Simulation summary

r²SCAN run on NdAuGa3 (I4mm), (100) surface finished: specific surface energy = 1.02 J m-2
an optimally tuned hybrid (PBE-based, with a spin-orbit correction) run on KLaO3Pd (C2/m, #12) finished: theoretical optimally tuned hybrid-functional separation between the lowest direct gap and the fundamental gap = 0.40 eV
r2SCAN+U run on Fe3CrV4O16 (P2/m), (101) surface, on: cation finished: E_ads(CO) on a metal or metalloid ion = -0.84 eV, E_ads(H2O) on a metal or metalloid ion = -1.47 eV, E_ads(CO) − E_ads(H2O) on a metal or metalloid ion = 0.63 eV
DFT-LDA run on TaRu5 (P-62m) finished: heat of formation = -0.09 eV per atom
r²SCAN run on BaFe31 (Fm-3m) finished: magnetic moment per atom = 2.55 Bohr magnetons per atom
r²SCAN run on BN2Zr4 (C2/m, #12), (31-1) slab finished: E_vac − E_F = 3.45 eV
HSE run on CaGeSe2 (Pm, #6) finished: theoretical smallest valence-to-conduction band separation at the same k-point = 1.14 eV, theoretical E_g^SOC = 1.04 eV
HSE run on O3Sn2 (R-3, #148) finished: theoretical energy gap = 3.54 eV
r2SCAN+rVV10 run on Ca2Ni7P4 (Pmn21) finished: magnetic moment per atom = 0.00 Bohr magnetons per atom
r2SCAN+rVV10 run on Bi12LaNi4 (Im-3, #204), (211) slab, nonmagnetic calculation (remark: perhaps lowered by a distortion) finished: specific surface energy = 0.65 J m-2
r²SCAN run on Ba3Pt2Zn2As4 (P-3m1) finished: bulk modulus B_0 = 68 GPa
r²SCAN run on KAsO2NH (R-3) finished: ρ = 3.09 g/cm3, decomposition energy ΔE_d (compound minus competing phases) = 118 meV/atom, atomization energy per atom = 3.83 eV per atom
r²SCAN run on Al4Cu8Er (I4/mmm, #139) finished: mean atomic volume = 13.7 A^3/atom
r²SCAN run on Ba3O9Ru2Th (C2/c, #15) finished: heat of formation = -2.57 eV per atom
r²SCAN run on C2NbTa2 (C2/c, #15), S_i finished: interstitial sulfur binding energy = -0.17 eV, relaxation volume Ω_rel of an interstitial sulfur atom = 13.2 Å³, change in the cell's net magnetic moment due to a single sulfur interstitial = 0.00 μ_B
r2SCAN with the RPA's correction run on cubic spinel In2O4Zn, neutral v_O finished: oxygen vacancy energy E_vac with the random-phase approximation (RPA) correction = 4.54 eV
r²SCAN run on Al11BiN24Sc12 (Pm, #6), (010) slab finished: specific surface energy = 1.32 J m-2
r2SCAN+rVV10 run on CsGaS3 (P21/c) finished: heat of formation = -1.01 eV per atom
r²SCAN run on AsSeTl2 (P4/mmm, #123), (211) slab (remark: perhaps lowered by a distortion) finished: specific surface energy = 0.30 J m-2
r²SCAN run on Gd2InPd2 (P4/mbm, #127) finished: bulk modulus B_0 = 89 GPa
r²SCAN run on SSbSc2 (R-3m, #166), (10-14) slab finished: E_vac − E_F = 3.56 eV
r²SCAN run on Gd8Nb7O32V (C2, #5) finished: heat of formation = -3.38 eV per atom
r²SCAN run on GeSiTe3 (P21/c, #14) finished: shear modulus G = 5 GPa, E-modulus = 13 GPa
r2SCAN+rVV10 run on Ga2AlAsTe3 (Cm) finished: heat of formation = -0.42 eV per atom
r²SCAN run on B2FeInO6 (R-3, #148) finished: largest local moment = 4.00 μ_B, magnetic polarization J = 0.00 T, min(E_non-FM) − E_FM = -13 meV per magnetic atom
r2SCAN+rVV10 run on BiSnO2Br (I4mm) finished: bulk modulus B_0 = 44 GPa
r²SCAN run on GeO6TeZn (P321, #150), (0001) slab finished: specific surface energy = 0.88 J m-2
HSE run on antifluorite GeMg2 (Fm-3m, #225) finished: theoretical smallest valence-to-conduction band separation at the same k-point = 1.72 eV, theoretical E_g^SOC = 0.45 eV, ρ = 3.10 g/cm3, decomposition energy ΔE_d (compound minus competing phases) = -74 meV/atom [experiment: smallest direct gap 1.64 eV (antifluorite, E0 transition at k = 0, tentative assignment, electroreflectance), band gap 0.57 eV (CaF2 type, indirect, optical), density 3.08 g/cm³ (antifluorite)]
r²SCAN run on CaRh3Si2 (Imma, #74) finished: mean atomic volume = 15.9 A^3/atom
r²SCAN run on Ge3La3Ru (Cmcm, #63) (remark: the magnetic order is undecided) finished: largest local moment = 0.15 μ_B, magnetic polarization J = 0.03 T, spin polarization ratio at the Fermi energy (absolute value) = 4 %
r2SCAN+U run on Ca2FeAlO5 (Ima2) finished: ρ = 3.73 g/cm3, decomposition energy ΔE_d (compound minus competing phases) = -1 meV/atom [experiment: density 3.76 g/cm³ (brownmillerite, listed as specific gravity)]
the study of a defect (r2SCAN+rVV10, along one configuration coordinate) run on AgGaSTe (Cc, #9), Ni_Ga finished: FWHM of the defect emission band at 300 K = 0.22 eV, defect Huang-Rhys factor S = 6.5